Computed values

AuAg (space group Pmmn) was studied in LDA (remark: doubtful), where its average band velocity magnitude at E_F equals 9.963 10⁵ m/s. hcp aluminum was studied in HISS, where its average band velocity magnitude at E_F equals 17.02 10⁵ m/s. the Ca-Au-Sn compound Ca2AuSn (space group P4/mmm) was studied in rev-vdW-DF2 (remark: doubtful), where its average band velocity magnitude at E_F equals 6.929 10⁵ m/s. the Na-La-Y-Ag compound NaLaYAg (space group P4mm) was studied in WC (remark: doubtful), where its average band velocity magnitude at E_F equals 2.598 10⁵ m/s. Within SCAN+rVV10, the Mg-Ti-Pt compound MgTiPt2 (space group P4/mmm) (remark: doubtful) is found to have an average band velocity magnitude at E_F of 6.009 10⁵ m/s. Within PBEsol, CsCl-type iron monosilicide ((110) biaxial strain, ε = +1%) (remark: doubtful) is found to have an average band velocity magnitude at E_F of 1.627 10⁵ m/s. Within LDA, the aluminum germanide Al3Ge (space group Pm-3m) (remark: doubtful) is found to have an average band velocity magnitude at E_F of 10.11 10⁵ m/s. Sc2MgZn (space group P4/mmm) was studied in r2SCAN (remark: doubtful), where its average band velocity magnitude at E_F equals 2.289 10⁵ m/s. Within PBEsol, delafossite PdCoO2 (space group R-3m) (remark: doubtful: two programs disagree under PBEsol) is found to have an average band velocity magnitude at E_F of 4.934 10⁵ m/s. Within WC, the Au-Cu compound Au3Cu (space group Pm-3m) is found to have an average band velocity magnitude at E_F of 8.270 10⁵ m/s. Within LDA (VWN)+SOC, the Ca-Cu-Sn compound CaCu2Sn (space group R-3m) (same cell size and shape as CaPd2Sn) (remark: doubtful) is found to have an average band velocity magnitude at E_F of 7.708 10⁵ m/s. Within AM05, the lanthanum scandium sulfide LaScS2 (space group R3m) (remark: doubtful) is found to have an average band velocity magnitude at E_F of 3.699 10⁵ m/s.